DFT results

compound  system  functional  remark  result
a-InGaO (In:Ga = 1:5)  O atom (bonded to 3 Ga; 2.54 Å from the defect) at an O vacancy (charge +2; the missing O was bonded to 4 Ga; nearest metals Ga at 2.2 Å, Ga at 2.2 Å, Ga at 2.5 Å, Ga at 2.7 Å and Ga at 3.5 Å)  DFT-r2SCAN  such values missed their lab check; a learned potential made the glass  ¹⁷O QCC (C_Q) 5.81 MHz; EFG tensor asymmetry 0.06
low-density a-InGaZnO4 (ρ = 4.75 g/cm³)  O atom (bonded to 1 In, 1 Ga and 1 Zn; to 1 In, 1 Ga and 2 Zn without the defect; 1.49 Å from the defect) at an O vacancy holding one H (charge +1; as H on metal; the missing O was bonded to 2 In and 1 Ga; nearest metals Ga at 1.9 Å, In at 2.4 Å, In at 2.9 Å, Zn at 3.3 Å and Zn at 4.0 Å)  LAK on r²SCAN geometries  such values missed their lab check; a learned potential made the glass  ¹⁷O QCC (C_Q) 4.29 MHz
amorphous 2:2:1 indium-gallium-zinc oxide  O atom (bonded to 4 In; 2.95 Å from the defect) at interstitial H (charge +1; as a hydroxyl; nearest metals In at 2.4 Å, In at 2.6 Å, Ga at 2.7 Å, In at 3.1 Å and In at 3.3 Å)  DFT-r2SCAN  such values missed their lab check; a learned potential made the glass; includes a lasting rearrangement of the glass  ¹⁷O QCC (C_Q) -2.07 MHz; EFG tensor asymmetry 0.12
amorphous 5:1:6 indium-gallium-zinc oxide  O atom (neighbours Zn at 2.00 Å (which has 4 O), In at 2.10 Å (5 O), In at 2.11 Å (6 O), Zn at 2.13 Å (4 O); 2.59 Å from the defect) at an O vacancy (charge 0; the missing O was bonded to 2 In and 2 Zn; nearest metals In at 1.4 Å, Zn at 2.2 Å, Zn at 2.6 Å, Zn at 2.6 Å and In at 2.7 Å)  LAK on r²SCAN geometries  such values missed their lab check; a learned potential made the glass  ¹⁷O QCC (C_Q) 1.66 MHz; EFG tensor asymmetry 0.44